1. Sc3Tl2InSe6 [No. 12]: MS0 (remark: doubtful) effective mass of electrons 1.24 mₑ
2. BaSbAsO6 [P312]: DFT-PBEsol effective mass of electrons 0.44 mₑ
3. K2LiBi [No. 63]: MS0 effective mass of electrons 0.13 mₑ
4. NaLuAs2O6 [No. 146]: GAM effective mass of electrons 0.95 mₑ
5. Mg4S3Te [No. 8]: vdW-DF-cx effective mass of electrons 0.25 mₑ
6. GaSbTeO6 [No. 149]: DFT-r2SCAN effective mass of electrons 0.37 mₑ
7. Tl2ZrCl4I2 [C2/m]: SOGGA effective mass of electrons 1.64 mₑ
8. NbRhGe [F-43m]: WC effective mass of electrons 0.20 mₑ
9. TaMnCoAl [No. 216]: mTASK effective mass of electrons 1.01 mₑ
10. Al2TeSe [R3m]: r²SCAN+rVV10 (remark: doubtful) effective mass of electrons 0.43 mₑ
11. Mg2Zn5STe6 [R3m]: DFT-r2SCAN effective mass of electrons 0.20 mₑ
12. NaLiAu2Pb2Te4 [No. 3]: N12 effective mass of electrons 0.23 mₑ